We ran G0W0@HSE06 on MgV4O10 [Amm2, orthorhombic] (start: HSE06) and found that its bandgap from single-shot GW on top of HSE06 is 2.47 eV, its spin-conserving Eg^dir (G0W0/HSE06) is 2.47 eV, its exchange splitting of the conduction band minimum from G0W0 on top of HSE06 is 0.00 eV and its VBM exchange splitting ΔEex (G₀W₀/HSE06) is 0.00 eV.
We ran QSGW with the vertex on InVO4 [Cmcm, orthorhombic] and found that its vertex-corrected QSGW band gap is 5.87 eV and its smallest direct gap in vertex-corrected quasiparticle self-consistent GW is 5.89 eV.
When SrCaLa3AlO8 [Amm2] is calculated with HSE06, the magnetic moment is 0.00 μB per atom.
When RbNiAs [C2/m, monoclinic] is calculated with r2SCAN, the theoretical density is 4.36 g cm⁻³, the ΔE vs. competing phases is 6 meV atom⁻¹, the E_coh is 3.18 eV atom⁻¹ and the N(EF) is 0.41 per eV per atom.